When Hf3PdPt12 [P4/mmm] is calculated with r²SCAN, the density of states at the Fermi energy including spin-orbit interaction is 0.63 per eV per atom.
When Au5Zn7 [C2/m] is calculated with r²SCAN, the density of states at the Fermi energy including spin-orbit interaction is 0.25 per eV per atom.
We ran r2SCAN+rVV10 on LaPdSb₃ [Pbcm] and found that its density of states at the Fermi energy including spin-orbit interaction is 0.24 per eV per atom.
When Pd₃Au₂Al₄ [C2/m] is calculated with r²SCAN, the density of states at the Fermi energy including spin-orbit interaction is 0.23 per eV per atom.
When PdCu5Au2 [I4/mmm] is calculated with r²SCAN, the density of states at the Fermi energy including spin-orbit interaction is 0.27 per eV per atom.
When Y₂AgAu₃ [P-3m1] is calculated with r²SCAN, the density of states at the Fermi energy including spin-orbit interaction is 0.54 per eV per atom.
When NiIr [C2/m] is calculated with r²SCAN, the density of states at the Fermi energy including spin-orbit interaction is 1.06 per eV per atom and the atomisation energy per atom including spin-orbit effects is 5.46 eV/atom.
We ran r²SCAN on Nb4WSi3 [I4/mcm] and found that its density of states at the Fermi energy including spin-orbit interaction is 0.63 per eV per atom and its atomisation energy per atom including spin-orbit effects is 6.50 eV/atom.
We ran r²SCAN on Ba₃Ir₄Ge₁₆ [I4/mmm] and found that its density of states at the Fermi energy including spin-orbit interaction is 0.44 per eV per atom.
We ran r²SCAN on LaAuAl [P-6m2] and found that its density of states at the Fermi energy including spin-orbit interaction is 0.55 per eV per atom.
When LaMg4Pt [Pmma] is calculated with r²SCAN, the density of states at the Fermi energy including spin-orbit interaction is 0.69 per eV per atom and the atomisation energy per atom including spin-orbit effects is 3.12 eV/atom.
We ran r²SCAN on Ca₃PtCu₃ [C2/m] and found that its density of states at the Fermi energy including spin-orbit interaction is 0.33 per eV per atom and its atomisation energy per atom including spin-orbit effects is 3.62 eV/atom.
When LiInSbS₄ [Imma] is calculated with r²SCAN, the density of states at the Fermi energy including spin-orbit interaction is 0.38 per eV per atom.
When La₃Au₄Si₄ [Immm] is calculated with r²SCAN, the density of states at the Fermi energy including spin-orbit interaction is 0.27 per eV per atom.
When AgCuSb₂Se₄ [C2] is calculated with r2SCAN+rVV10, the density of states at the Fermi energy including spin-orbit interaction is 0.02 per eV per atom.
We ran r2SCAN+rVV10 on SnBi₃Sb₄ [Amm2] and found that its density of states at the Fermi energy including spin-orbit interaction is 0.48 per eV per atom.
When V₂WRu [P4/mmm] is calculated with r²SCAN, the density of states at the Fermi energy including spin-orbit interaction is 0.42 per eV per atom and the atomisation energy per atom including spin-orbit effects is 6.00 eV/atom.
When Cu₂SbTe [P-6m2] is calculated with r²SCAN, the density of states at the Fermi energy including spin-orbit interaction is 0.43 per eV per atom.
We ran r²SCAN on Ca3LaSn2 [Pmc21] and found that its density of states at the Fermi energy including spin-orbit interaction is 0.43 per eV per atom.
When Sc₂NiIrAl₄ [Amm2] is calculated with r²SCAN, the density of states at the Fermi energy including spin-orbit interaction is 0.52 per eV per atom and the atomisation energy per atom including spin-orbit effects is 4.96 eV/atom.
We ran r²SCAN on Zr₂Ir₂Zn [Immm] and found that its density of states at the Fermi energy including spin-orbit interaction is 0.83 per eV per atom and its atomisation energy per atom including spin-orbit effects is 5.88 eV/atom.
When PuMgSbI [R-3m] is calculated with r2SCAN+rVV10, the density of states at the Fermi energy including spin-orbit interaction is 0.57 per eV per atom.
We ran r2SCAN+rVV10 on Nd2Sm2NICl4 [C2/m] and found that its density of states at the Fermi energy including spin-orbit interaction is 0.06 per eV per atom.
When La₂AuZn₃ [Fmmm] is calculated with r²SCAN, the density of states at the Fermi energy including spin-orbit interaction is 0.77 per eV per atom.